Computed values

We ran r2SCAN+SOC on CsMg4PAs2 [P4/mmm] (-2% biaxial strain in the (100) plane) and found that its V/N is 25 A^3/atom.
We ran vdW-DF3-opt1 on Sc4Co [P-1] and found that its V/N is 20 A^3/atom.
When GaAl2BN4 [I-4, no. 82] (-3% biaxial strain in the (001) plane) is calculated with r2SCAN, the V/N is 9 A^3/atom.
We ran r2SCAN on the gallium tantalum oxide GaTaO4 [Pnc2, no. 30] and found that its V/N is 11 A^3/atom.
We ran PET-OMat-S (machine-learned potential) on intermetallic W2CoCu [Pmm2, no. 25] and found that its V/N is 14 A^3/atom.
We ran SevenNet-l3i5 (machine-learned potential) on the rubidium magnesium gold selenide RbMgAuSe2 [P2/c, no. 13] and found that its V/N is 30 A^3/atom.
We ran r2SCAN on Ca6InGaO2 [Fm-3m] (at 2 GPa) and found that its V/N is 22 A^3/atom.
We ran r2SCAN+SOC on intermetallic NbCu2 [I4/mmm, no. 139] and found that its V/N is 14 A^3/atom.
When Heusler Co2MnGa [Fm-3m] (+4.5% uniaxial strain along [111]) is calculated with HSE06 (remark: doubtful), the V/N is 14 A^3/atom.
When ordered AlP0.25As0.75 [Amm2, no. 38] (at 2 GPa) is calculated with GFN1-xTB (tight binding), the V/N is 21 A^3/atom.
When Ti3NbPd8 [Immm] is calculated with PBEsol, the V/N is 15 A^3/atom.
When the iron nickel telluride FeNi2Te4 [C2/m, no. 12] is calculated with LDA, the V/N is 19 A^3/atom.